Calculated properties

Sc at the Σ13 (431)[-111] symmetric tilt grain boundary in bcc Mo, one solute atom per 1.01 nm²
functional: RPBE
remark: only its sign in r2SCAN was checked against measurements
solute-induced change in the work of separation per solute atom in the Rice-Wang model, lowest-energy site on either fracture surface (negative = embrittling): -0.47 eV

Mn replacing Si at the Σ11 (113)[11̄0] STGB in fluorite-structure NiSi₂, one solute atom per 0.72 nm²
functional: r²SCAN
remark: not checked against measurements; the cut leaves faces that lie above the crystal's plain ones
change in ideal work of separation per segregant atom, Rice-Wang thermodynamic model, segregant remaining at its as-fractured site (negative if embrittling): 1.52 eV
Δ(2γ_int), solute left at its as-cleaved site: 0.34 J/m^2
surface binding energy of the solute with respect to a substitutional site in bulk NiSi₂, solute left in place on cleavage, negative for binding: 1.09 eV

Hf at the Mo/β-Si₃N₄ coincidence phase boundary, (110) plane of Mo against (0001) plane of β-Si₃N₄, one solute atom per 1.05 nm², matched at 15:2 surface cells, rotated by 19.5°, Si3N4 strained by 3.6% and 1.5%
functional: r²SCAN
remark: this method missed its lab check; an idealized interface, with no sites tried inside the Si3N4; the fracture surfaces are metastable
Rice-Wang strengthening energy per solute atom (positive = strengthening, negative = embrittling), solute remaining on the Mo surface: 0.51 eV
areal change in interface separation energy caused by the solute, solute left on the Mo surface: 0.08 J/m^2

fcc Cu Σ11 (113)[11̄0] symmetric tilt grain boundary containing Fe solute, one solute atom per 0.85 nm²
functional: r²SCAN
remark: only its sign was checked against measurements
change in ideal work of separation per segregant atom, Rice-Wang thermodynamic model, segregant remaining at its as-fractured site (negative if embrittling): 0.20 eV
Δ(2γ_int), solute left at its as-cleaved site: 0.04 J/m^2